{"formula": "B2NAs", "sg": "Pmn21, No. 31", "xc": "optPBE-vdW", "density of states within about 0.4 eV of the Fermi level [states/eV per atom]": 0.056}
{"formula": "Au3Cu", "sg": "Pm-3m, No. 221", "xc": "SOGGA", "mean Fermi velocity [10⁵ m/s]": 8.168, "Drude plasma energy (mean over directions) [eV]": 6.856, "resistivity times mean free path, ρλ (mean over directions) [10⁻¹⁶ Ω m²]": 11.19}
{"formula": "Li2YRhO4", "sg": "P2/m, No. 10", "xc": "r2SCAN meta-GGA", "remark": "doubtful", "mean electron effective mass [m_e]": 1.53}
{"formula": "BaSn3Te4", "sg": "Cmmm, No. 65", "xc": "HSE06 hybrid DFT", "computed smallest direct gap [eV]": 0.726}